Computed values

PET-OMat-S (machine-learned potential) gives trigonal Ga3N2P (#156) a formation energy from the elements of -0.3 eV/atom.
DFT (PBEsol) predicts that KNaNiF4 (I4mm) has a formation energy from the elements of -2.2 eV/atom.
rev-vdW-DF2 predicts that rhombohedral Bi3SbTe6 (#160) has a formation energy from the elements of -0.2 eV/atom.
PBE+U predicts that orthorhombic Co4FeEu (#71) has a formation energy from the elements of 0.1 eV/atom.
DFT (PBE) gives tetragonal lead zirconate (PbZrO3) (#87) (remark: doubtful: it includes the strain energy of another functional's geometry) a formation energy from the elements of -2.4 eV/atom.
PBE+D3(BJ) predicts that trigonal TaSnS2Se2 (#156) has a formation energy from the elements of -0.5 eV/atom.
DFT (PBEsol) predicts that triclinic ZrCaC4 (#2) (P-1 order with 50% unlike pairs) has a formation energy from the elements of 0.0 eV/atom.
DFT-LDA predicts that rhombohedral Al2ScYO6 (#146) (remark: doubtful: it includes the strain energy of another functional's geometry) has a formation energy from the elements of -3.5 eV/atom.
RPBE gives tetragonal NiIrSi2 (#99) a formation energy from the elements of -0.4 eV/atom.
MACE-MPA-0 (machine-learned potential) predicts that cubic Pb2Lu2O7 (#227) has a formation energy from the elements of -2.3 eV/atom.
DFT (PBE) predicts that rhombohedral BiScO3 (#155) has a formation energy from the elements of -2.3 eV/atom.
DFT (PBEsol) predicts that orthorhombic Zn3CrAs2Cl2 (#35) has a formation energy from the elements of -0.3 eV/atom.